DFT results

Calculations on Ru(cod)(CO)3 adsorbed on Ru(0001) precovered with 7.5 NH per nm² (1.59 nm² cell, cod: 1,5-cyclooctadiene) with rev-vdW-DF2 (remark: this method missed its lab check on clean surfaces; it may split as it lands; a ligand is bound by another atom than usual; the layer has a lower arrangement that the search missed) yield a coverage-induced change in adsorption energy from the clean surface (positive if weaker) of 0.94 eV.